Task: estimate the r2SCAN+rVV10 result for hexafluorobutadiene adsorbed on bare hexagonal La2O3(0001) (intact molecule, surface coverage 0.83 nm^-2) (remark: at best metastable, as a reacted form is lower in r2SCAN+rVV10).
Answer: d_min(F_ads-La_surf) 2.66 Å, d_min(C_ads-La_surf) 2.66 Å, d_min(C_ads-O_surf) 1.29 Å, maximum change in C–C bond length upon adsorption 0.174 Å and largest change in d(C–F) from the free to the adsorbed molecule 0.162 Å